Simulation summary

- reaction chd* → cyclo[CH2CHCHCHCHCH]* + H* on Mo(110) precovered with 2.3 (Cp) per nm², 1.75 nm² cell, chd: 1,3-cyclohexadiene: harmonic transition-state theory on r2SCAN+rVV10//rev-vdW-DF2 (remark: the same calculation in rev-vdW-DF2 missed its lab check on clean surfaces' barriers; any barrier to entering the layer is left out; may be too fast, as any rise to the separated fragments isn't counted) common logarithm of the reaction probability per surface collision from the gas phase at 300 °C, layer blocking not included 0.0
- loss of one H atom from adsorbed CH₃CH₂OH to the Ru(0001) surface, leaving CH₃CHOH* and H*, at an oxygen precoverage of 9.8 atoms per nm², in-plane cell area 1.02 nm²: harmonic transition-state theory on optB88-vdW//rev-vdW-DF2 (remark: the same calculation in rev-vdW-DF2 missed its lab check on clean surfaces' barriers; the barrier may be too high, as the path starts above the reactants' lowest state; any barrier to entering the layer is left out) common logarithm of the reaction probability per surface collision from the gas phase at 300 °C, layer blocking not included -3.6
- reaction Ir(EtCp)(chd)* → Ir(chd)* + (EtCp)* on Ir(211) precovered with 7.7 O per nm², 1.82 nm² cell, chd: 1,3-cyclohexadiene: harmonic transition-state theory on RPBE//rev-vdW-DF2 (remark: the barrier may be too high, as the path starts above the reactants' lowest state; may be too fast, as any rise to the separated fragments isn't counted) common logarithm of the reaction probability per surface collision from the gas phase at 300 °C, layer blocking not included -29.0